monoclinic ordered Sc<sub>0.25</sub>Ga<sub>0.75</sub>N (Cm), gallium antisite on the nitrogen site (Ga<sub>N</sub>), Wyckoff 2a (0.31, 0, 0.3), at the chemical potential limit that most favors the defect by r2SCAN with HSE06 band edges (remark: further charges may be stable) → formation energy with Fermi level at valence band top (charge -2) 9.62 eV
GaN (gallium nitride), native gallium interstitial next to iron replacing gallium (Ga<sub>i</sub>–Fe<sub>Ga</sub>) by HSE06 hybrid DFT (remark: Fe_Ga–Ga_i(+2) has rearranged away from the named sites) → binding energy (positive if they attract) (Fermi level at mid-gap) 2.81 eV
tetragonal Cd<sub>2</sub>GeSiAs<sub>4</sub> (I-4), aluminum replacing silicon (Al<sub>Si</sub>), optimal growth conditions for forming the defect by r2SCAN+rVV10 with HSE06 band edges → formation energy with Fermi level at valence band top (charge 0) 0.69 eV, formation energy with Fermi level at valence band top (charge -1) 0.71 eV
tetragonal Cr<sub>3</sub>PdN (P-4m2), isolated Bi impurity by r2SCAN meta-GGA (remark: it replaces Pd; with a chemical potential of -0.3 eV for the replaced atom) → heat of solution from its element 0.78 eV